Relaxed structures from a DFT study of atomic Co adsorbed on Co/Si-terminated CoSi(100) precovered with 12.8 Si per nm²

They can include metastable forms and reference structures, such as a clean host or a free molecule. Learned potentials proposed many of the starting structures, and made any amorphous part.

A slab (Co49Si63), relaxed in rev-vdW-DF2 with the first 48 atoms held:
112
Lattice="12.4992 0 0 -3.1248 9.3744 0 0 0 22.5" pbc="T T F"
Co 0 2.219 6
Co 6.25 2.219 6
Co 3.125 5.344 6
Co 9.374 5.344 6
Co 0 8.469 6
Co 6.25 8.469 6
Si 0.983 0 6.055
Si 7.232 0 6.055
Si 4.107 3.125 6.055
Si 10.357 3.125 6.055
Si 0.983 6.25 6.055
Si 7.232 6.25 6.055
Si 4.687 0.58 6.874
Si 10.937 0.58 6.874
Co 2.468 1.562 6.929
Co 8.718 1.562 6.929
Si 1.562 3.704 6.874
Si 7.812 3.704 6.874
Co -0.657 4.687 6.929
Co 5.593 4.687 6.929
Si -1.562 6.829 6.874
Si 4.687 6.829 6.874
Co 2.468 7.812 6.929
Co 8.718 7.812 6.929
Co 4.687 2.468 8.21
Co 10.937 2.468 8.21
Co 1.562 5.593 8.21
Co 7.812 5.593 8.21
Co -1.562 8.718 8.21
Co 4.687 8.718 8.21
Si 0.58 1.562 8.264
Si 6.829 1.562 8.264
Si 3.704 4.687 8.264
Si 9.954 4.687 8.264
Si 0.58 7.812 8.264
Si 6.829 7.812 8.264
Co 5.344 0 9.139
Co 11.594 0 9.139
Si 3.125 0.983 9.084
Si 9.374 0.983 9.084
Co 2.219 3.125 9.139
Co 8.469 3.125 9.139
Si 0 4.107 9.084
Si 6.25 4.107 9.084
Co -0.906 6.25 9.139
Co 5.344 6.25 9.139
Si 3.125 7.232 9.084
Si 9.374 7.232 9.084
Co 0.031 2.21 10.416
Co 6.236 2.228 10.421
Co 3.153 5.339 10.411
Co 9.363 5.351 10.426
Si 0.995 6.241 10.442
Co -0.008 8.468 10.438
Co 6.279 8.465 10.421
Si 7.239 0.009 10.45
Si 4.105 3.129 10.507
Si 10.365 3.129 10.452
Si 7.232 6.259 10.517
Si -2.14 9.373 10.526
Si 4.669 0.568 11.323
Si 10.971 0.56 11.29
Co 8.717 1.572 11.288
Si 1.591 3.689 11.285
Si 7.79 3.701 11.293
Co -0.658 4.692 11.298
Si -1.582 6.811 11.312
Si 4.713 6.819 11.294
Co 2.477 7.814 11.295
Co 2.45 1.56 11.431
Co 5.575 4.692 11.413
Co 8.714 7.813 11.44
Co 10.978 2.45 12.541
Co 1.596 5.578 12.543
Co 4.724 8.721 12.536
Co 4.699 2.428 12.658
Co 7.827 5.524 12.668
Si 0.609 7.696 12.67
Co -1.573 8.626 12.699
Si 0.583 1.548 12.828
Si 6.858 1.546 12.754
Si 9.979 4.628 12.752
Si 3.707 4.703 12.806
Si 6.827 7.827 12.817
Si 9.42 0.942 13.379
Si 0.052 4.045 13.381
Si 3.171 7.207 13.408
Co 8.5 3.034 13.484
Co 2.328 9.327 13.509
Si 3.169 1.012 13.645
Si 6.283 4.022 13.62
Co -0.932 6.114 13.554
Co 5.332 6.266 13.645
Co 11.571 0.011 13.705
Co 2.198 3.138 13.659
Si 9.361 7.085 13.655
Co 0.154 8.418 14.673
Si 4.797 2.764 15.038
Si 7.766 5.781 15.021
Si -2.041 8.854 15.038
Si 8.361 1.741 15.512
Si 9.121 3.918 15.549
Si -1.099 4.659 15.498
Si 10.112 0.033 15.583
Si 6.139 0.902 15.557
Si 0.825 3.126 15.606
Si 3.873 6.314 15.604
Si 2.16 8.13 15.611
Si 3 4.063 15.745
Si 6.066 7.171 15.749
Si -1.01 6.921 15.802
Si -0.289 1.01 15.965

A slab (Co49Si63), relaxed in rev-vdW-DF2 with the first 48 atoms held:
112
Lattice="12.4992 0 0 -3.1248 9.3744 0 0 0 22.5" pbc="T T F"
Co 0 2.219 6
Co 6.25 2.219 6
Co 3.125 5.344 6
Co 9.374 5.344 6
Co 0 8.469 6
Co 6.25 8.469 6
Si 0.983 0 6.055
Si 7.232 0 6.055
Si 4.107 3.125 6.055
Si 10.357 3.125 6.055
Si 0.983 6.25 6.055
Si 7.232 6.25 6.055
Si 4.687 0.58 6.874
Si 10.937 0.58 6.874
Co 2.468 1.562 6.929
Co 8.718 1.562 6.929
Si 1.562 3.704 6.874
Si 7.812 3.704 6.874
Co -0.657 4.687 6.929
Co 5.593 4.687 6.929
Si -1.562 6.829 6.874
Si 4.687 6.829 6.874
Co 2.468 7.812 6.929
Co 8.718 7.812 6.929
Co 4.687 2.468 8.21
Co 10.937 2.468 8.21
Co 1.562 5.593 8.21
Co 7.812 5.593 8.21
Co -1.562 8.718 8.21
Co 4.687 8.718 8.21
Si 0.58 1.562 8.264
Si 6.829 1.562 8.264
Si 3.704 4.687 8.264
Si 9.954 4.687 8.264
Si 0.58 7.812 8.264
Si 6.829 7.812 8.264
Co 5.344 0 9.139
Co 11.594 0 9.139
Si 3.125 0.983 9.084
Si 9.374 0.983 9.084
Co 2.219 3.125 9.139
Co 8.469 3.125 9.139
Si 0 4.107 9.084
Si 6.25 4.107 9.084
Co -0.906 6.25 9.139
Co 5.344 6.25 9.139
Si 3.125 7.232 9.084
Si 9.374 7.232 9.084
Co 0.021 2.205 10.411
Co 6.245 2.229 10.435
Co 3.148 5.336 10.409
Co 9.362 5.345 10.432
Si 0.988 6.262 10.447
Co -0.005 8.479 10.426
Co 6.282 8.462 10.425
Si 7.243 0.018 10.457
Si 4.108 3.124 10.508
Si 10.36 3.128 10.461
Si 7.233 6.241 10.516
Si -2.14 9.369 10.508
Si 4.681 0.566 11.309
Si 10.973 0.564 11.293
Co 8.714 1.59 11.325
Si 1.581 3.695 11.268
Si 7.8 3.704 11.33
Co -0.666 4.693 11.295
Si -1.569 6.811 11.3
Si 4.707 6.806 11.29
Co 2.466 7.831 11.293
Co 2.468 1.551 11.408
Co 5.595 4.667 11.405
Co 8.721 7.799 11.396
Co 1.579 5.599 12.525
Co 4.716 8.726 12.546
Co 10.96 2.468 12.559
Co 4.702 2.378 12.676
Co 7.836 5.535 12.708
Co -1.525 8.629 12.659
Si 6.878 1.534 12.79
Si 0.582 1.56 12.773
Si 9.988 4.648 12.78
Si 3.677 4.679 12.781
Si 0.624 7.779 12.771
Si 6.786 7.792 12.757
Si 9.459 0.904 13.404
Si 0.061 4.043 13.375
Si 3.165 7.182 13.367
Co 2.185 3.102 13.544
Co -0.844 6.143 13.542
Co 11.642 0.012 13.593
Si 3.157 0.894 13.638
Co 8.51 3.055 13.627
Si 6.187 3.999 13.63
Co 5.233 6.187 13.602
Si 9.499 7.112 13.607
Co 2.278 9.289 13.565
Co 7.561 7.234 14.732
Si 4.832 2.505 15.036
Si -1.458 9.006 15.024
Si 7.87 5.008 15.096
Si 3.786 6.09 15.509
Si 2.114 7.939 15.538
Si 6.212 0.717 15.643
Si 8.519 1.528 15.561
Si 0.853 3.124 15.562
Si 3.03 3.852 15.638
Si -0.858 4.849 15.553
Si -0.184 7.099 15.572
Si 7.236 9.237 15.64
Si -0.09 0.959 15.71
Si 9.552 3.638 15.749
Si 6.048 6.207 15.949
